compound  space group  system  functional  remark  maximum zone-center phonon frequency (no LO-TO splitting) [cm^-1]
Mg4RbP2As  P4/mmm  uniaxially strained by +3.6% along [100]  PET-OMat-S+D3(BJ) (machine-learned potential)  without LO-TO splitting  362
Zn5S3Te2  R3m  -  PET-OMAD-S (machine-learned potential)  without LO-TO splitting  329
VBiPbO5  P-1  -  DFT (PBEsol)  without LO-TO splitting  855
BaCuIn3  I-4m2  -  DFT (PBEsol)  without LO-TO splitting  168
Ti  P6/mmm  -  MACE-MPA-0 (machine-learned potential)  without LO-TO splitting  180
A15 RhNb3  -  -  DFT (PBEsol)  without LO-TO splitting  281
Al3P2Sb  P-4m2  -  r2SCAN meta-GGA  without LO-TO splitting  446
BiLaBa2O6  C2/m  uniaxially strained by -1.5% along [010]  DFT (PBEsol)  without LO-TO splitting  636
Pb2CsF5  I4/mmm  uniaxially strained by +0.8% along [100]  DFT (PBEsol)  without LO-TO splitting  317
AlPO4  P21  (001) plane strained biaxially by +2.4%, remaining dimensions unchanged  PET-OMat-S (machine-learned potential)  without LO-TO splitting  1242
AgCa3  P-6m2  -  MACE-MPA-0 (machine-learned potential)  without LO-TO splitting  146
SrPbFeBiO6  F-43m  on the lattice of SrPbFeNbO6  PET-OMat-S (machine-learned potential)  without LO-TO splitting  829
Sc2O2Se  P-3m1  uniaxially strained by -1% along [0001]  r2SCAN meta-GGA  without LO-TO splitting  514
LaAcCs2TeS3  Pm  -  DFT (PBEsol)  without LO-TO splitting  225
B2 CoFe  Pm-3m  -  r2SCAN meta-GGA  without LO-TO splitting  279
Cd8SeTe7  P-42m  -  r2SCAN meta-GGA  without LO-TO splitting  171
AlIn2AsSb2  P3m1  biaxially strained by +1% in the (0001) plane  r2SCAN meta-GGA  without LO-TO splitting  343
Sc6SiGeC2  Fm-3m  biaxially strained by +1.6% in the (001) plane  HSE03  without LO-TO splitting  609
ZnCd3STe3  R3m  biaxially strained by +3% in the (11-20) plane  Stillinger-Weber (force field)  without LO-TO splitting  335
Ti2VAlC2  P63mc  -  PET-OMat-S (machine-learned potential)  without LO-TO splitting  664
GaNb  Cmcm  -  r2SCAN meta-GGA  without LO-TO splitting  301
Al2Ga2PSb3  R3m  -  PET-MAD-S 1.6 (machine-learned potential)  without LO-TO splitting  419
Ir2InGa  P4/mmm  -  DFT (PBEsol)  without LO-TO splitting  230
Sr2GeO4  Ama2  biaxially strained by -1% in the (010) plane  r2SCAN meta-GGA  without LO-TO splitting  757
AlTa2Zr3C2  P3m1  -  SevenNet-0 (machine-learned potential)  without LO-TO splitting  550
Ba3Fe2PbO9  P-3m1  -  PET-OMat-S (machine-learned potential)  not the ground state; without LO-TO splitting  582
RbCs3S2  P-4m2  external pressure of 0.5 GPa  r2SCAN+D3(BJ)-ATM  without LO-TO splitting  186
Ag4S3  I41/amd  -  HSE06 hybrid DFT  without LO-TO splitting  347
MoHf2  Cmcm  uniaxially strained by +2% along [010]  MACE-MPA-0 (machine-learned potential)  without LO-TO splitting  147
Ag3Co3O4  R-3m  -  DFT (PBEsol)  not the ground state; doubtful; without LO-TO splitting  575
Ag2PbSe2O8  R-3m  -  MACE-MPA-0 (machine-learned potential)  without LO-TO splitting  787
LaIrAs  I41md  -2% biaxial strain in the (100) plane  r2SCAN meta-GGA  without LO-TO splitting  260